Simulation summary

crystal	symmetry	functional	remark	energy of mixing ΔE_mix (reference states: SnGeSi6 and SnGePb6, both in space group P-42m) [meV atom⁻¹]
monoclinic SnGePb3Si3	#8	DFT-PBEsol	doubtful: the cell and its end members may not have kept one structure	154.0
monoclinic SnGePbSi5	#8	PET-OMAD-S (machine-learned potential)	doubtful: the cell and its end members may not have kept one structure	95.79